First-principles data

crystal	space group	system	method	remark	result
cubic diamond (carbon)	-	point defect Se_C, net spin 1 μB at charge -1 and 0 μB at charge -2, in a metastable form at charge -1	DFT-r2SCAN	this method missed its lab check	(1-/2-) level relative to the valence band maximum 4.34 eV; (1-/2-) level's depth below the conduction band minimum 0.02 eV
Zn2SnO4	P4122	interstitial Ag	DD-RSH-CAM	a lower state may be missing; less sure for a partly filled d or f shell; the host's gap may be too wide; the guest may have taken a host atom's site; this method missed its lab check	(3+/2+) level relative to the valence band maximum 1.49 eV; (3+/2+) level's depth below the conduction band minimum 3.29 eV
magnesium aluminate spinel	#227	point defect Mn_i	DD-RSH-CAM	a lower state may be missing; less sure for a partly filled d or f shell; an unsure finite-size correction; the carriers may be the host's own; a charge may not be stable; the host's gap may be too wide; this method missed its lab check	(5+/4+) level relative to the valence band maximum 0.59 eV; (5+/4+) level's depth below the conduction band minimum 8.64 eV
monoclinic hafnium oxide	-	W_Hf–Si_Hf, net spin 2 μB at charge 0 and 1 μB at charge -1, in a metastable form at charge 0	DFT-r2SCAN	may be a broken-symmetry spin state; this method missed its lab check	(0/1-) level relative to the valence band maximum 3.07 eV; (0/1-) level's depth below the conduction band minimum 1.51 eV
β-gallium oxide	-	v_Ga–F_O, on the Ga site with 4 O neighbours at a mean 1.84 Å and the O site with 3 Ga neighbours at a mean 1.91 Å, net spin 2 μB at charge 0 and 1 μB at charge -1	DFT-r2SCAN	this method missed its lab check	(0/1-) level relative to the valence band maximum 0.48 eV; (0/1-) level's depth below the conduction band minimum 2.55 eV
4H-silicon carbide	-	Sc_Si–P_C, on the quasi-cubic site of C and the quasi-cubic site of Si, net spin 1 μB at charge +1 and 0 μB at charge 0	DFT-HSE06	-	(1+/0) level relative to the valence band maximum 0.30 eV; (1+/0) level's depth below the conduction band minimum 2.84 eV
zincite (zinc oxide)	-	point defect As_O, net spin 2 μB at charge +1 and 1 μB at charge 0	DD-r²SCAN	-	(1+/0) level relative to the valence band maximum 1.76 eV; (1+/0) level's depth below the conduction band minimum 1.59 eV
wurtzite BeO	P6_3mc	beryllium-site silver	r²SCAN with HSE06 band edges	less sure for a partly filled d or f shell; the host's gap may be too narrow; this method missed its lab check	(1+/0) level relative to the valence band maximum 1.98 eV; (1+/0) level's depth below the conduction band minimum 7.59 eV; (0/1-) level relative to the valence band maximum 3.15 eV; (0/1-) level's depth below the conduction band minimum 6.41 eV
rutile tin dioxide	-	point defect Co_Sn, net spin 2 μB at charge +1 and 1 μB at charge 0	DD-r²SCAN	the spin is unsure	(1+/0) level relative to the valence band maximum 0.52 eV; (1+/0) level's depth below the conduction band minimum 3.46 eV
α-TeO2	P41212	Ag on Te's site	DFT-HSE06	less sure for a partly filled d or f shell; the host's gap may be too narrow	(1+/2-) level relative to the valence band maximum 1.19 eV; (1+/2-) level's depth below the conduction band minimum 3.01 eV; (2-/3-) level relative to the valence band maximum 1.91 eV; (2-/3-) level's depth below the conduction band minimum 2.28 eV
B-niobium pentoxide	-	point defect Ni_i	G0W0 from r²SCAN + r²SCAN relaxation energies	a lower state may be missing; less sure for a partly filled d or f shell; a charge may not be stable; the host's gap is unsure; not converged with the cell's size; not checked against measurements	(4+/3+) level relative to the valence band maximum 1.23 eV
cubic indium oxide	-	point defect Mn_In, on the In site with 6 O neighbours at a mean 2.19 Å, net spin 3 μB at charge +1 and 4 μB at charge 0, in a metastable form at charge +1	DFT-r2SCAN	this method missed its lab check	(1+/0) level relative to the valence band maximum 1.43 eV; (1+/0) level's depth below the conduction band minimum 0.24 eV
Al2SbAs	P-4m2	Si on Al's site, an ordered alloy	DD-RSH-CAM + a hydrogenic model with r²SCAN's band mass	spin-orbit coupling matters here, and is left out; this method missed its lab check	(1+/0) level relative to the valence band maximum 1.40 eV; (1+/0) level's depth below the conduction band minimum 0.02 eV
1T-HfS2	P-3m1	interstitial K	r²SCAN+rVV10 with HSE06 band edges + a hydrogenic model with r²SCAN's band mass	a lower state may be missing	(1+/0) level relative to the valence band maximum 1.83 eV; (1+/0) level's depth below the conduction band minimum 0.02 eV
extra Ir atom in H-free amorphous silicon oxycarbide with 9% C	-	mean over cells' lowest sites	HSE06 on r²SCAN geometries	not checked against measurements; the glass is a bond-switching model	(3+/2+) level relative to the valence band maximum 0.60 eV; (2+/1+) level relative to the valence band maximum 0.96 eV; (1+/0) level relative to the valence band maximum 3.18 eV; (0/1-) level relative to the valence band maximum 3.36 eV
alpha-alumina	#167	H_i–C_O, net spin 1 μB at charge +2 and 0 μB at charge +1, in a metastable form at charge +2	HISS	one charge is never the lowest (negative U); this method missed its lab check	(2+/1+) level relative to the valence band maximum 2.53 eV; (2+/1+) level's depth below the conduction band minimum 6.91 eV
low quartz (silica)	-	C_O–As_Si, net spin 1 μB at charge 0 and 0 μB at charge -1	DFT-r2SCAN	it has rearranged away from the named sites; this method missed its lab check	(0/1-) level relative to the valence band maximum 4.39 eV; (0/1-) level's depth below the conduction band minimum 2.22 eV
silicon carbodiimide nitride	#41	point defect Gd_C	G0W0 from r²SCAN + r²SCAN relaxation energies	the host's gap may be too narrow; not converged with the cell's size; not checked against measurements; 4f levels left out	(0/1-) level relative to the valence band maximum 3.20 eV
Cu2O	Pn-3m	interstitial H, net spin 0 μB at charge +1 and 1 μB at charge 0, in a metastable form at charge 0	DFT-HSE06	-	(1+/0) level relative to the valence band maximum 1.23 eV; (1+/0) level's depth below the conduction band minimum 0.80 eV
galena (lead sulfide)	#225	point defect Au_Pb	HSE06 + a hydrogenic model with r²SCAN's band mass	spin-orbit coupling matters here, and is left out; less sure for a partly filled d or f shell; this method missed its lab check	(0/1-) level relative to the valence band maximum 0.00 eV; (0/1-) level's depth below the conduction band minimum 0.80 eV
MgZn7Se8	F-43m	interstitial W, an ordered alloy	DD-RSH-CAM	a lower state may be missing; spin-orbit coupling matters here, and is left out; less sure for a partly filled d or f shell; this method missed its lab check	(3+/2+) level relative to the valence band maximum 1.26 eV; (3+/2+) level's depth below the conduction band minimum 1.94 eV; (2+/1+) level relative to the valence band maximum 2.02 eV; (2+/1+) level's depth below the conduction band minimum 1.18 eV; (1+/0) level relative to the valence band maximum 2.76 eV; (1+/0) level's depth below the conduction band minimum 0.45 eV
Al7 Ga1 N8	#8	point defect Au_Ga, an ordered alloy	DD-RSH-CAM	spin-orbit coupling matters here, and is left out; less sure for a partly filled d or f shell; a charge may not be stable	(4+/1+) level relative to the valence band maximum 0.28 eV; (4+/1+) level's depth below the conduction band minimum 5.70 eV
zinc-blende indium phosphide	-	v_P–N_P, in its lowest form at each charge	DD-r²SCAN	-	(1+/1-) level relative to the valence band maximum 0.97 eV; rate of change with pressure of ET − EV for the (+1/-1) level -49 meV/GPa; pressure coefficient of EC − ε(+1/-1) 137 meV/GPa
orthorhombic tantalum(V) nitride	-	point defect Au_i	G0W0 from r²SCAN + r²SCAN relaxation energies	a lower state may be missing; spin-orbit coupling matters here, and is left out; less sure for a partly filled d or f shell; not converged with the cell's size; not checked against measurements	(3+/1+) level relative to the valence band maximum 0.42 eV